Simulation summary

SrGa₂B₂O₇ [R32] was studied in DFT (r2SCAN), where its formation energy from the elements equals -2.5 eV/atom.

Within hybrid DFT (HSE06), Rb substituting for Ba (7-fold site) in orthorhombic Ba2SiO4 [Pnma] (1 in 8) is found to have a theoretical max. energy gap near EF of 5.718 eV, a theoretical HOMO-LUMO gap of 0.224 eV, a total spin moment ms of the cell of 1 Bohr magnetons and a maximum atom-resolved spin moment of 0.348 Bohr magnetons.

Within PET-OMat-S (machine-learned potential), tantalum at the zirconium position (next to 6 Cu and 6 P) in Zr₃Fe₂Cu₂P₄ [P3̄m1] (on 1 of 9 sublattice sites) is found to have an energy of substitution of 2.1 eV.

A neutral interstitial hydrogen atom in CaPt₃B [P6̄m2] (30-atom supercell) was studied in mTASK, where its electronic DOS in a window of about ±0.4 eV centered on the Fermi energy equals 0.202 states/eV per atom.

The neutral silicon self-interstitial in GeSi₁₃ [R3] (28-atom supercell) was studied in DFT (r2SCAN) (remark: doubtful: the result may have an error that comes from the set-up or the analysis), where its maximum host-atom displacement Δr_max equals 2.131 angstrom.

Fluorine at the oxygen position (next to 1 Fe and 3 Ti) in FeTi₂O₅ [Cmcm] (on 1 of 30 sublattice sites) was studied in DFT-PBEsol, where its total spin moment ms of the cell equals 23 Bohr magnetons and its maximum atom-resolved spin moment equals 3.373 Bohr magnetons.

Within hybrid DFT (HSE06), Pb₅CdS₆(101̄0) [P3̄m1] (7.1 Å slab) is found to have an average nearest-neighbour interatomic distance of 2.672 angstrom, a slab thickness d between the centres of the outermost atoms of 6.458 angstrom and a shortest interatomic contact of 2.501 angstrom.

Within r²SCAN+rVV10, a 2D sheet of Li₂ReBr₆ [P3̄1m] (layer number N = 1) (remark: not the ground state) is found to have a valence band maximum below the vacuum level of 6.8 eV.

Within r²SCAN+SOC, WMo₂Al₈ [C2/m] is found to have an electronic DOS in a window of about ±0.4 eV centered on the Fermi energy of 0.168 states/eV per atom.

Sc₂Au₃In(101̄0) [P3̄m1] (4.1 Å slab) was studied in mBEEF (remark: doubtful: it includes the strain energy of another functional's geometry), where its γ_surf equals 1.1 J/m2.

SrRhAuGa₂ [P4/nmm] was studied in r²SCAN+D3(BJ)-ATM, where its formation energy from the elements equals -0.7 eV/atom.

A (0001)-oriented film of Fe (approx. thickness 8 Å, Ag instead of the outermost Fe) was studied in DFT (LDA), where its theoretical electronic band gap equals 0.0 eV.

Within DFT (r2SCAN), Ac2Cu2O2SeS [Imma] is found to have a direction-averaged hole mass mh (harmonic mean) of 0.756 m₀ and an alloy formation enthalpy from the P4/nmm parent compounds AcCuOS and AcCuOSe of -1.136 meV atom⁻¹.

Within DFT-PBEsol, rhenium at the tantalum position in CsB₂TaO₆ [Pmn2₁] (on 1 of 4 sublattice sites) is found to have a theoretical max. energy gap near EF of 2.115 eV and a theoretical HOMO-LUMO gap of 0.000 eV.

Ti₃VC₂N₂(010) [C2/m] (7.5 Å slab) was studied in hybrid DFT (HSE06) (remark: doubtful: it includes the strain energy of another functional's geometry), where its γ_surf equals 3.0 J/m2.

Within DFT-PBEsol, V₂FeNi₃Zn₆ [I4mm] (remark: doubtful) is found to have a net magnetization of 0.2 μB/atom.

Iridium at the platinum position (next to 4 Pt and 8 W) in WPt [Amm2] (on 1 of 18 sublattice sites) was studied in r²SCAN+rVV10, where its energy of substitution equals 0.1 eV.

Mg₃ZrPt₂ [Pmc2₁] was studied in PET-OMat-S (machine-learned potential), where its cell volume per atom equals 19 A^3/atom.

V₁₂NiSi₃ [Pmmm] was studied in hybrid DFT (HSE06), where its electronic DOS in a window of about ±0.4 eV centered on the Fermi energy equals 0.790 states/eV per atom.

Within hybrid DFT (HSE06), a neutral interstitial argon atom in LaAuOS [Cmme] (32-atom supercell) is found to have a theoretical max. energy gap near EF of 1.838 eV and a theoretical HOMO-LUMO gap of 1.838 eV.

Within PET-OMat-S (machine-learned potential), a neutral beryllium vacancy (site 1 of 2) in Be₂Ru [P6₃/mmc] (Be-rich environment, 36 atoms per supercell) is found to have a defect formation enthalpy ΔHf of 1.8 eV.

Within HSE12s, a 2D sheet of HfSeTe [Pm] (layer number N = 1) (remark: doubtful) is found to have a conduction band minimum below the vacuum level of 4.8 eV.

Within DFT (r2SCAN), Sn₆Si₅C [Cm] is found to have an electronic DOS in a window of about ±0.4 eV centered on the Fermi energy of 0.120 states/eV per atom.

A 2D sheet of Ga₂SeS [Pm] (layer number N = 1) was studied in rVV10, where its average electron effective mass equals 0.19 m₀.